DFT results

r2SCAN+rVV10 predicts that SiHMe3 adsorbed on fluorinated wurtzite ZnO(10-10), with 11.9 F per nm² (0.75 intact molecules per nm²) (remark: the surface is metastable, as it has a lower form) has a Bader net charge on the adsorbed molecule or its fragments of 0.13 e and a vacuum level shift upon adsorption of -0.61 eV.

rev-vdW-DF2 gives CO on Si-terminated MnP-type RhSi(011) (cell axes b < a < c) pre-covered with 15.2 Si/nm² (periodic surface cell of 1.58 square nanometres) (remark: the surface itself rearranges) a net adsorbate charge (Bader partitioning of the electron density) of -2.67 e, a change in work function due to adsorption of 0.17 eV and a highest harmonic wavenumber of the adsorbate of 935 cm-1.

r2SCAN+rVV10 gives pyridine adsorbed on bare diamond(100), with symmetric dimers (2×1) (coverage 0.99 per nm², intact) a Bader net charge on the adsorbed molecule or its fragments of 0.14 e and a vacuum level shift upon adsorption of -0.53 eV.

rev-vdW-DF2 predicts that Rh(cyclo[CCHCHCHCH])(cod) adsorbed on Rh(100) (cod: 1,5-cyclooctadiene) (remark: an adsorbate's ring lies on the surface, and has nearly left its metal) has a net adsorbate charge (Bader partitioning of the electron density) of -0.12 e, a change in work function due to adsorption of one adsorbate per 1.82 nm² of -1.07 eV and a highest harmonic wavenumber of the adsorbate of 3112 cm-1.

rev-vdW-DF2 predicts that Rh(CH2CHCH2)(CO) on Al/Rh-terminated RhAl(110) with 4.9 preadsorbed AlCl per nm² (periodic surface cell of 1.01 square nanometres) (remark: an adsorbed state may be short-lived) has a net adsorbate charge (Bader partitioning of the electron density) of -1.53 e, a change in work function due to adsorption of -0.15 eV and a highest harmonic wavenumber of the adsorbate of 3130 cm-1.

rev-vdW-DF2 predicts that atomic Cl on the (110) facet of RuSi in the CsCl structure, Ru/Si-terminated, precovered with 14.4 F per square nanometre (periodic surface cell of 0.97 square nanometres) (remark: the surface itself rearranges; the layer rearranges into a lower form than its reference; an adsorbed state may be short-lived; the layer has a lower arrangement that the search missed; the search may have missed a lower arrangement of the layer; may include a further rebuilding of the surface; the layer is metastable) has a net adsorbate charge (Bader partitioning of the electron density) of -0.32 e, a change in work function due to adsorption of -0.16 eV and a highest harmonic wavenumber of the adsorbate of 287 cm-1.

r2SCAN+rVV10 gives Ru(EtCp)2 adsorbed on θ-TaN(0001), with a full layer of NH in the places of the next N (1.12 intact molecules per nm²) (remark: an idealized termination) a Bader net charge on the adsorbed molecule or its fragments of -0.01 e and an adsorbate-induced work function change of 0.02 eV.

rev-vdW-DF2 predicts that AlH(CH3) adsorbed on Al-terminated RuAl(100) precovered with 2.5 (EtCp) per nm² (periodic surface cell of 1.61 square nanometres) (remark: the layer rearranges into a higher form than its reference, and a lower one may exist; the search may have missed a lower arrangement of the layer) has a net adsorbate charge (Bader partitioning of the electron density) of 0.39 e, a change in work function due to adsorption of -0.08 eV and a highest harmonic wavenumber of the adsorbate of 2990 cm-1.

rev-vdW-DF2 gives H2O adsorbed on Mo(110) with an I precoverage of 6.2 nm⁻² (periodic surface cell of 1.12 square nanometres) a net adsorbate charge (Bader partitioning of the electron density) of -0.03 e, a change in work function due to adsorption of -0.13 eV and a highest harmonic wavenumber of the adsorbate of 3544 cm-1.

rev-vdW-DF2 predicts that CH3CH(CH3)OH adsorbed on Ru(0001) with an O precoverage of 9.8 nm⁻² (periodic surface cell of 1.02 square nanometres) has a net adsorbate charge (Bader partitioning of the electron density) of 0.12 e, a change in work function due to adsorption of -1.12 eV and a highest harmonic wavenumber of the adsorbate of 3508 cm-1.

rev-vdW-DF2 predicts that TiF4 adsorbed on the N(CH3)2-precovered, Si-terminated C54-TiSi2(111) surface (3.7 N(CH3)2/nm²) (periodic surface cell of 1.36 square nanometres) has a net adsorbate charge (Bader partitioning of the electron density) of -0.24 e, a change in work function due to adsorption of 0.64 eV and a highest harmonic wavenumber of the adsorbate of 735 cm-1.

rev-vdW-DF2 predicts that Si2Cl6 adsorbed on Si-terminated CoSi2(111) precovered with 2.7 (EtCp) per nm² (periodic surface cell of 1.49 square nanometres) has a net adsorbate charge (Bader partitioning of the electron density) of -0.01 e, a change in work function due to adsorption of 0.05 eV and a highest harmonic wavenumber of the adsorbate of 594 cm-1.

rev-vdW-DF2 predicts that SiH3SiHSiH3 on Si-terminated NbSi2(10-12) with 16.3 F atoms per nm² preadsorbed (periodic surface cell of 1.53 square nanometres) (remark: the surface itself rearranges; the layer rearranges into a lower form than its reference; the layer has a lower arrangement that the search missed; may include a further rebuilding of the surface) has a net adsorbate charge (Bader partitioning of the electron density) of 0.39 e, a change in work function due to adsorption of -0.37 eV and a highest harmonic wavenumber of the adsorbate of 2202 cm-1.

rev-vdW-DF2 predicts that Hf(CH3)* on Si-terminated HfSi(210) (cell axes b < c < a) has a net adsorbate charge (Bader partitioning of the electron density) of 0.33 e, a change in work function due to adsorption of one adsorbate per 1.07 nm² of -0.68 eV and a highest harmonic wavenumber of the adsorbate of 2895 cm-1.

rev-vdW-DF2 gives Ir(CH2CHCH2)(CH2CHCH) on Al/Ir-terminated IrAl(110) with 5.9 preadsorbed AlCl per nm² (periodic surface cell of 1.02 square nanometres) (remark: the layer rearranges into a higher form than its reference, and a lower one may exist; an adsorbed state may be short-lived) a net adsorbate charge (Bader partitioning of the electron density) of -1.84 e, a change in work function due to adsorption of -1.16 eV and a highest harmonic wavenumber of the adsorbate of 3221 cm-1.

rev-vdW-DF2 gives Hf(N(CH3)2)3(NH2)Cp adsorbed on Hf/N-terminated HfN(100) a net adsorbate charge (Bader partitioning of the electron density) of -1.16 e, a change in work function due to adsorption of one adsorbate per 1.54 nm² of -0.19 eV and a highest harmonic wavenumber of the adsorbate of 3420 cm-1.

rev-vdW-DF2 predicts that MoOCl3 adsorbed on silicon-terminated Mo3Si(110) after deposition of 17.7 at./nm² of silicon (periodic surface cell of 1.35 square nanometres) (remark: the surface itself rearranges; an adsorbed state may be short-lived; the search may have missed a lower arrangement of the layer) has a net adsorbate charge (Bader partitioning of the electron density) of -2.40 e, a change in work function due to adsorption of 0.61 eV and a highest harmonic wavenumber of the adsorbate of 588 cm-1.

r2SCAN+rVV10 gives acetylacetone (enol) adsorbed on bare β-Si3N4(10-10) (0.76 intact molecules per nm²) (remark: at best metastable, as a reacted form is lower in r2SCAN+rVV10; a bond of the surface opens) a Bader net charge on the adsorbed molecule or its fragments of -1.52 e, a vacuum level shift upon adsorption of -0.52 eV and a size of the Hirshfeld-partitioned spin moment on the adsorbed species of 0.00 μB.

r2SCAN+rVV10 gives MoCl5 on the fluorinated β-Ga2O3(010) surface carrying 2.9 terminal and 8.7 bridging F atoms per nm² (0.73 intact molecules per nm²) (remark: the surface is metastable, as it has a lower form; at best metastable, as a reacted form is lower in r2SCAN+rVV10) a Bader net charge on the adsorbed molecule or its fragments of 0.15 e, a vacuum level shift upon adsorption of -0.96 eV and a size of the Hirshfeld-partitioned spin moment on the adsorbed species of 0.98 μB.

rev-vdW-DF2 gives Si3H8 on Si-terminated NiSi2(111) with 8.7 Cl atoms per nm² preadsorbed (periodic surface cell of 1.15 square nanometres) (remark: the surface itself rearranges) a net adsorbate charge (Bader partitioning of the electron density) of 0.02 e, a change in work function due to adsorption of 0.02 eV and a highest harmonic wavenumber of the adsorbate of 2163 cm-1.

rev-vdW-DF2 predicts that Si3H8 on N(CH3)2-precovered (4.0 nm⁻²) Si-terminated tetragonal WSi2(112) (periodic surface cell of 1.24 square nanometres) has a net adsorbate charge (Bader partitioning of the electron density) of 0.00 e, a change in work function due to adsorption of 0.11 eV and a highest harmonic wavenumber of the adsorbate of 2156 cm-1.

r2SCAN+rVV10 predicts that BF3 adsorbed on the clean Ti(0001) surface (0.84 intact molecules per nm²) (remark: the slab's magnetism is unchecked; the slab's magnetism is probably much exaggerated; at best metastable, as a reacted form is lower in r2SCAN+rVV10; some Bader basins are ill defined) has a Bader net charge on the adsorbed molecule or its fragments of -1.24 e.

rev-vdW-DF2 predicts that Ti(N(CH3)2)2Cl2 adsorbed on Al-terminated Al3Ti(110) precovered with 8.6 Cl per nm² (periodic surface cell of 1.4 square nanometres) (remark: the surface itself rearranges; may include a further rebuilding of the surface; the layer is metastable) has a net adsorbate charge (Bader partitioning of the electron density) of 0.01 e, a change in work function due to adsorption of 0.47 eV and a highest harmonic wavenumber of the adsorbate of 3023 cm-1.

r2SCAN+rVV10 gives atomic N adsorbed on hydroxylated monoclinic ZrO2(001), with 7.5 bridging OH per nm² (coverage 0.93 per nm²) (remark: a bond of the surface opens) a Bader net charge on the adsorbed molecule or its fragments of -0.57 e, a vacuum level shift upon adsorption of 0.11 eV and a size of the Hirshfeld-partitioned spin moment on the adsorbed species of 0.47 μB.

r2SCAN+rVV10 predicts that GaMe3 adsorbed on bare amorphous HfO2 (coverage 0.84 per nm², intact) (remark: one small patch, and a learned potential made the glass) has a Bader net charge on the adsorbed molecule or its fragments of 0.01 e and a vacuum level shift upon adsorption of 0.15 eV.

rev-vdW-DF2 predicts that atomic Si adsorbed on Si-terminated tetragonal MoSi2(112) precovered with 14.5 O per nm² (1.24 nm² cell) (remark: the surface itself rearranges; the layer rearranges into a higher form than its reference, and a lower one may exist; the layer has a lower arrangement that the search missed; may include a further rebuilding of the surface) has a net adsorbate charge (Bader partitioning of the electron density) of -0.07 e, a change in work function due to adsorption of -0.49 eV and a highest harmonic wavenumber of the adsorbate of 444 cm-1.

rev-vdW-DF2 predicts that Al* on Pt(111) has a net adsorbate charge (Bader partitioning of the electron density) of 1.44 e, a change in work function due to adsorption of one adsorbate per 1.29 nm² of -0.49 eV and a highest harmonic wavenumber of the adsorbate of 305 cm-1.

r2SCAN+rVV10 predicts that O2 on GaN(0001) whose topmost Ga atoms carry H at 75% occupancy (0.95 intact molecules per nm²) (remark: the slab has an unscreened polarization field; at best metastable, as a reacted form is lower in r2SCAN+rVV10) has a Bader net charge on the adsorbed molecule or its fragments of -0.04 e, a vacuum level shift upon adsorption of -0.24 eV and a size of the Hirshfeld-partitioned spin moment on the adsorbed species of 1.89 μB.

rev-vdW-DF2 predicts that CH2C(O)CHCC* on Al-terminated NiAl(100) has a net adsorbate charge (Bader partitioning of the electron density) of -3.65 e, a change in work function due to adsorption of one adsorbate per 1.0 nm² of -0.07 eV and a highest harmonic wavenumber of the adsorbate of 3083 cm-1.

r2SCAN+rVV10 predicts that N2H4 on an isolated monolayer of WS2 (0.72 intact molecules per nm²) has a Bader net charge on the adsorbed molecule or its fragments of 0.02 e and a vacuum level shift upon adsorption of -0.22 eV.

rev-vdW-DF2 predicts that CCHCHCHC adsorbate on Al/Cu-terminated θ-phase CuAl2(101) has a net adsorbate charge (Bader partitioning of the electron density) of -3.62 e, a change in work function due to adsorption of one adsorbate per 1.41 nm² of -0.29 eV and a highest harmonic wavenumber of the adsorbate of 3028 cm-1.

rev-vdW-DF2 gives AlClI on Al/Cu-terminated η2-CuAl(001) (axis setting b < c < a) a net adsorbate charge (Bader partitioning of the electron density) of -0.71 e, a change in work function due to adsorption of one adsorbate per 1.23 nm² of 0.22 eV and a highest harmonic wavenumber of the adsorbate of 377 cm-1.